Q: What does transition-state theory on RPBE//r2SCAN+rVV10 give for the reaction PH3(g) → PH2* + H* (dissociative adsorption) at the two atoms of the upper terrace's last dimer (bare Si and bare Si) on 2×1-reconstructed Si(001) with rebonded SB steps, otherwise H-terminated (4.73 nm² cell) (remark: r2SCAN+rVV10 missed its lab check on barriers)?
A: The log₁₀ of the rate of crossing the barrier from the gas, per free site, in s⁻¹, at p = 1 Torr and T = 400 °C is 1.9, the log₁₀ of the rate of crossing the barrier from the gas, per free site, in s⁻¹, at p = 1 Torr and T = 600 °C is 2.0, the log₁₀ of the rate of crossing the barrier from the gas, per free site, in s⁻¹, at p = 1 Torr and T = 800 °C is 2.1, the log₁₀ of the rate of crossing the barrier from the gas, per free site, in s⁻¹, at p = 1 Torr and T = 1000 °C is 2.3, the base-10 logarithm of the rate constant (s⁻¹) at 400 °C, with the adsorbed state as the initial state is 9.2 and the base-10 logarithm of the rate constant (s⁻¹) at 600 °C, with the adsorbed state as the initial state is 10.0.

Q: What does transition-state theory on ωB97M-V//r2SCAN+rVV10 with a CCSD(T) cluster correction give for the etch step (*O)2SiF2 + HF(g) → (*O)SiF3 + *OH (HF breaking the Si-O back bond; once the site has reacted with 1 HF) on OH-terminated a-SiO2, 4.1 OH/nm² (at a site where one Si atom starts bonded to F at 1.57, F at 1.58, O at 1.59, O at 1.61 Å, 1.45 nm² cell) (remark: r2SCAN+rVV10 missed its lab check on barriers; one patch of a glass that a learned potential made; one site of one small amorphous model; the surface is metastable, as it has a lower form)?
A: The log10 of the rate per vacant site in s⁻¹ for barrier crossing from the gas phase, 1 Torr and 25 °C is -12.9, the log10 of the rate per vacant site in s⁻¹ for barrier crossing from the gas phase, 1 Torr and 250 °C is -6.3, the log10 of the rate per vacant site in s⁻¹ for barrier crossing from the gas phase, 1 Torr and 600 °C is -2.7, the base-10 logarithm of the forward rate constant in s⁻¹ at 25 °C, with the adsorbed state as the initial state is -12.2, the base-10 logarithm of the forward rate constant in s⁻¹ at 250 °C, with the adsorbed state as the initial state is -1.6 and the base-10 logarithm of the forward rate constant in s⁻¹ at 600 °C, with the adsorbed state as the initial state is 4.0.

Task: estimate the transition-state theory on HSE06-D3(BJ)//r2SCAN+rVV10 with a ωB97M-V cluster correction result for the etch step (*Ge)GeCl3 + Cl(g) → *Ge• + GeCl4(g) (Cl• breaking the last Ge-Ge back bond; once the site has reacted with 2 Cl2) on Si0.5Ge0.5(100)-2×1 capped with one Cl per dimer atom (at a site where one Ge atom starts bonded to Cl at 2.17, Cl at 2.17, Cl at 2.18, Ge at 2.57 Å, 1.22 nm² cell) (remark: r2SCAN+rVV10 missed its lab check on barriers; a lower path may exist; includes the strain of a crowded layer; one random arrangement of the alloy; semilocal DFT tends to lower or remove radicals' barriers; without the halogen atom's spin-orbit coupling).
Answer: log10 of the rate per vacant site in s⁻¹ for barrier crossing from the gas phase, 1 Torr and 25 °C -2.1, log10 of the rate per vacant site in s⁻¹ for barrier crossing from the gas phase, 1 Torr and 250 °C 0.6 and log10 of the rate per vacant site in s⁻¹ for barrier crossing from the gas phase, 1 Torr and 600 °C 2.1